compound; case; theory; remark; result
substitutional N on an O site near the amorphous SiO2/amorphous InGaZnO4 interface; z = 1.3 Å into amorphous InGaZnO4, with z = 0 at interface 1; TASK; "one site in one model; one charge is only metastable; the glass itself may hold the carrier; includes a wider rearrangement of the stack; a lower state of another sort isn't counted; an unsure charge correction; its depth differs with its charge; the same calculation in HSE06 missed its lab check"; (+7/+5) charge transition level above the VBM of amorphous InGaZnO4 -0.69 eV
interstitial-type Cl defect near the boundary of non-crystalline Al2O3 on non-crystalline InGaZnO4; in amorphous InGaZnO4, 0.9 Å from interface 1, coordinated by 1 Ga and 1 Zn in charge state +1 and by 1 Ga and 1 Zn in charge state -1; r²SCAN; "one site in one model; one charge is only metastable; the glass itself may hold the carrier; includes a wider rearrangement of the stack; the defect moves or rebonds away from this site; not converged with the cell's size; the same calculation in HSE06 missed its lab check"; (0/-1) charge transition level above the VBM of amorphous InGaZnO4 -0.20 eV